Simulation summary

- BaGaAlS4 (P4/nbm): BLYP conduction-band effective mass 0.43 m0
- tetragonal MgAuZn2Se4 (I-42m), +2.4% biaxial strain in the (001) plane: DFT (r2SCAN) (001) out-of-plane strain -3.136 %
- orthorhombic Zr2NiAl (Pmm2): DFT (r2SCAN) atomic volume 18.0 Å³/atom
- cubic Co4N (Pm-3m): LAK formation energy from the elements 0.09 eV/atom
- SnPb2SiO8 (Immm), on the lattice of SnGe2SiO8: DSH calculated energy gap 4.83 eV
- 1T-SiTe2, +1% uniaxial strain along [11-20]: BEEF-vdW frequency of the lowest Γ-point optical mode (negative values denote imaginary frequencies) 76.65 cm⁻¹
- Sr2PdPtSb2 (Pc), on the lattice of Sr2PdPtAs2: MACE-MPA-0 (machine-learned potential) (remark: without LO-TO splitting) top zone-centre optical mode 246 cm⁻¹
- Zr2TaNbGe2 (Immm), +3% biaxial strain in the (001) plane: SCAN+rVV10 atomic volume 19.1 Å³/atom
- HfRuCoAl (F-43m): DFT (LDA) (remark: without LO-TO splitting) top zone-centre optical mode 304 cm⁻¹
- trigonal LaPt2AgSi2 (P-3m1): r²SCAN+SOC atomic volume 18.7 Å³/atom
- Ti2Mo2C3 (I4/mmm): DFT-PBEsol bulk modulus K 264 GPa
- tetragonal YScIn2N4 (P4mm), +1% biaxial strain in the (001) plane: DFT (r2SCAN) strain energy 2.284 meV atom⁻¹, average in-plane stress (tensile positive) 2.774 GPa